compound, case, functional, remark, result, lab value
W at the coincidence-site interface formed by Ru(0001) and WC-structure TaN(0001) with N termination, "substituting on the most open Ru site, one solute atom per 1.01 nm², matched at 16:13 surface cells, rotated by 13.9°, TaN strained by 2.2% and 2.2%", r2SCAN, "not checked against measurements; an idealized interface, with no sites tried inside the TaN", E_seg relative to a substitutional site in bulk Ru (negative if bound) -0.29 eV, -
germanium (Ge), "Hg_Ge, total spin moment of 1 μB in the -1 charge state and 0 μB in the -2 charge state", HSE06, -, E(2-/-) - E_VBM 0.32 eV; E_CBM - E(2-/-) 0.47 eV, "Ge (Fd-3m): defect level above the valence band = 0.087 eV (for Hg, double acceptor, first level)"
silicon (Si), "Zn_Si–F_i center, defect charge +1, C1 point symmetry", RPBE at r2SCAN's lattice, -, "F–Si bond length at the defect (64-site supercell, single k-point) 1.659 Å", -
H on O's site in a stack of monoclinic HfO2(010) between Pt(111) electrodes, "1.7 Å from the electrode's outer plane at interface 1, at a site bonded to 2 Hf + 1 Pt, 9.4×10¹³ per cm²", PBEsol, one site in one model; only its sign was checked against measurements, electron injection barrier shift (positive = EWF increase) -0.25 eV, -
reaction Rh(MeCp)(chd)* + O* → Rh(cyclo[CH2CHCHCHCHCH])(MeCp)* + OH* on Rh(111), "chd: 1,3-cyclohexadiene", harmonic transition-state theory on rev-vdW-DF2, this method missed its lab check on barriers, "200 °C forward rate constant per site at unit coverages, log10(k/s⁻¹) 0.8; 300 °C forward rate constant per site at unit coverages, log10(k/s⁻¹) 2.8; 400 °C forward rate constant per site at unit coverages, log10(k/s⁻¹) 4.3; lg(k_rev/s⁻¹) at 300 °C, site-normalised, unit coverages -14.6", -
hexafluorobutadiene adsorbed on bare RuAl(110), "coverage 1.00 per nm², intact", r2SCAN+rVV10, "at best metastable, as a reacted form is lower in r2SCAN+rVV10", shortest bond from adsorbate C to surface Ru 2.08 Å; maximum change in C–C bond length upon adsorption 0.111 Å; largest change in C-F bond length on adsorption 0.059 Å, -
L12 NbRh3, r2SCAN-relaxed structure, HSE06, -, mean Fermi velocity v_F 7.69 ×10⁵ m/s, -
amorphous SiO2 with 4.1 OH per nm², "reaction O-H* + HfCp(OMe)3 → O-Hf(C5H5)(OMe)2* + MeOH (HfCp(OMe)3 = (cyclopentadienyl)trimethoxohafnium) at a full inhibitor layer of (dimethylamino)trimethylsilane (bound by SiMe3(NMe2) + H* → SiC3H9* + C2H7N; 2.8 per nm²), 1.45 nm² cell", optB88-vdW//r2SCAN+rVV10, not checked against measurements; one patch of a glass that a learned potential made; the slab has a lower form, "apparent activation energy relative to the separated reactants 0.47 eV; activation barrier from the adsorbed state 1.44 eV; ΔE‡ shift of the TS level by the inhibitor (inhibited − uninhibited, best site on each) 1.74 eV; reaction energy with the products still adsorbed, referenced to the separated reactants 0.37 eV; energy of the separated products relative to the separated reactants 0.67 eV", -